Heusler Co2MnSi(110), slab thickness = 5.8 Å
functional: LDA
net magnetization: 0.97 μB/atom

ScVSi4, (110) film, roughly 8 angstroms thick, using the ordered phase's crystallographic axes, outermost scandium atoms replaced by lanthanum
functional: LDA
remark: doubtful: the cells may differ in a second way, such as a distortion that only some of them made, so their differences needn't come from the stated change
net magnetization: 0.00 μB/atom

Cr2FeCoO6 [R3]
functional: PBEsol
net magnetization: 1.05 μB/atom

TiTaO4 [I41md]
functional: HSEsol
net magnetization: 0.17 μB/atom

YFe3 [R-3m]
functional: PBEsol
net magnetization: 1.36 μB/atom
lab value: saturation moment per atom 1.25 μB

NiGaS2Br2 [Pmm2], sheet, 2 layers
functional: LDA
net magnetization: 0.00 μB/atom

hexagonal Mn3Ga [P63/mmc]
functional: PBEsol
remark: not the ground state; doubtful: the run may have ended in a false, metastable or unconverged electronic or spin state
net magnetization: 0.84 μB/atom
lab value: saturation moment per atom 0.015 μB (Ni3Sn type (D0_19), 0 K, from saturation magnetization)

NiH, (001) film, ~11 Å thick, outermost Ni replaced by Co
functional: WC
net magnetization: 0.27 μB/atom

Fe8CN [Fm-3m]
functional: r2SCAN+rVV10
net magnetization: 2.17 μB/atom

CoFe, (010) film, ~12 Å thick ({110} of the parent cubic lattice)
functional: PBE
net magnetization: 2.19 μB/atom

Fe2Ni(10-11) [P-3m1], slab thickness = 5.9 Å
functional: PBEsol
net magnetization: 2.05 μB/atom

NiCu(100) [C2/m], slab thickness = 16.2 Å
functional: PBEsol
remark: doubtful
net magnetization: 0.09 μB/atom

WHfTiVO8 [P2]
functional: PBEsol
net magnetization: 0.23 μB/atom

CoNiB(010) [Ima2], slab thickness = 5.0 Å
functional: PBE
net magnetization: 0.27 μB/atom

WVGe4 [F222]
functional: r2SCAN
net magnetization: 0.17 μB/atom

VSnS4 [C2/m]
functional: rVV10
net magnetization: 0.12 μB/atom